First-principles data

Ni12Rh2O15 (C2/m, No. 12); r2SCAN+U; largest atomic magnetic moment 1.66 μ_B; magnetization 0.00 T; energy advantage of parallel spin alignment over the best alternative arrangement -83 meV per magnetic atom
Mg2NbN3 (P21/c, No. 14); HSE; calculated VBM–CBM gap 2.2 eV
NaBaSnSbO6 (F-43m, No. 216); HSE; calculated VBM–CBM gap 1.9 eV
LiBrF4 (I-4, No. 82); HSE; calculated VBM–CBM gap 5.2 eV
CsCuAl2Hf4N8 (P-3m1, No. 164); r²SCAN; V/N 13 Å3/atom
Pd4Cu3Al9 (P-3m1, No. 164), He interstitial; r²SCAN; binding energy Eb of one inserted He atom -1.37 eV; effective volume of one added helium atom 3.9 Å^3; net spin moment change of the simulation cell after inserting one helium atom 0.00 μ_B
La16TbIr15O48 (P1, No. 1), (0 1 -1) slab; r²SCAN (remark: may be polar); surface energy per unit area 1.3 J m⁻²
Ti3Sn2O8 (R32); r²SCAN; magnetic moment 0.0 μ_B/atom
SiC (Pnnm, No. 58), (1 0 0) slab; r²SCAN; surface energy per unit area 2.3 J m⁻² [experiment: SiC (phase not stated): mean surface energy 2.8 J/m² (ceramic)]
Hg2GeSiP4 (I-4, No. 82); HSE; calculated VBM–CBM gap 1.4 eV
SrCa3N2F2 (P-4m2, No. 115); HSE; ΔHf -2.0 eV atom⁻¹
anti-ThCr2Si2-type La2BiO2; r2SCAN+rVV10; V/N 23 Å3/atom